Simulation summary

B2 TiAl (Pm-3m) was studied in MACE-MPA-0 (machine-learned potential), where its relative total energy (P-6m2 phase taken as zero) equals -2.47 meV per atom.
BN (P63/mmc) (started as NiAs type) was studied in rev-vdW-DF2, where its relative total energy (P-6m2 phase taken as zero) equals 1765 meV per atom.
ordered Mg$_{0.5}$Zn$_{0.5}$O (R-3m, no. 166) was studied in PBEsol, where its relative total energy (P-6m2 phase taken as zero) equals -6.54 meV per atom.
ordered In$_{0.5}$Ga$_{0.5}$N (Pna2$_{1}$, no. 33) was studied in LDA (remark: doubtful: it includes the strain energy of another functional's geometry), where its relative total energy (P-6m2 phase taken as zero) equals -268.9 meV per atom.
Within rev-vdW-DF2, InGaS2 (I4/mcm) (started as P4/ncc) is found to have a relative total energy (P-6m2 phase taken as zero) of -32.30 meV per atom.
B2 TiCo was studied in LDA (remark: doubtful), where its relative total energy (P-6m2 phase taken as zero) equals -367.0 meV per atom.
Within r²SCAN, CoCu (R-3m) (remark: doubtful: it includes the strain energy of another functional's geometry) is found to have a relative total energy (P-6m2 phase taken as zero) of -6.60 meV per atom.
ZrTiN2 (R-3m) was studied in WC (remark: doubtful: it includes the strain energy of another functional's geometry), where its relative total energy (P-6m2 phase taken as zero) equals -85.42 meV per atom.
MoNbN$_{2}$ (I4$_{1}$/amd, no. 141) was studied in PW91 (remark: doubtful: it includes the strain energy of another functional's geometry), where its relative total energy (P-6m2 phase taken as zero) equals 86.84 meV per atom.
Within LDA, CdZnS2 (P-6m2) (started as Amm2) is found to have a relative total energy (P-6m2 phase taken as zero) of -0.03 meV per atom.
gamma-TiCu (P4/nmm, no. 129) was studied in LDA (remark: doubtful: it includes the strain energy of another functional's geometry), where its relative total energy (P-6m2 phase taken as zero) equals -237.1 meV per atom.
Within MACE-MPA-0 (machine-learned potential), TiNbN$_{2}$ (P4/mmm, no. 123) is found to have a relative total energy (P-6m2 phase taken as zero) of -72.42 meV per atom.
silicon carbide (P-6m2, no. 187) (WC-type starting geometry) was studied in PBE (remark: doubtful: it includes the strain energy of another functional's geometry), where its relative total energy (P-6m2 phase taken as zero) equals 798.0 meV per atom.
Within LDA, 2H β-gallium selenide (input structure in space group P63/mmc) (remark: doubtful: it includes the strain energy of another functional's geometry) is found to have a relative total energy (P-6m2 phase taken as zero) of 0.40 meV per atom.
gallium telluride (F-43m, no. 216) was studied in LDA (remark: doubtful: it includes the strain energy of another functional's geometry), where its relative total energy (P-6m2 phase taken as zero) equals 347.0 meV per atom.
Within EAM (force field), AuCu (Pm-3m, no. 221) is found to have a relative total energy (P-6m2 phase taken as zero) of 24.09 meV per atom.